Computed values

Au2InPdSb2 [R3m, rhombohedral]
functional: rev-vdW-DF2
computed band-gap energy: 0.0 eV

C2Ge2Pb3Sn [Pmm2, orthorhombic], ε_biax = +1.6% in the (001) plane, all other strains zero
functional: LDA
computed band-gap energy: 0.0 eV

GeSiZr4 [I422, tetragonal], ε_biax = -3% in the (100) plane
functional: HSE06
computed band-gap energy: 0.0 eV

Cu8NbTaTi2 [C2/m, monoclinic], ε_biax = +2% in the (010) plane
functional: r2SCAN
computed band-gap energy: 0.0 eV

O4PtSe [I-4, tetragonal], lattice parameters set to PtSO4 values
functional: optB86b-vdW
computed band-gap energy: 1.3 eV

AlPdTa [I4mm, tetragonal]
functional: HSE06
computed band-gap energy: 0.0 eV

Hf2MoRu [P4/mmm, tetragonal]
functional: vdW-DF2
computed band-gap energy: 0.0 eV

As2CaS4 [R-3m, rhombohedral]
functional: BEEF-vdW
computed band-gap energy: 1.3 eV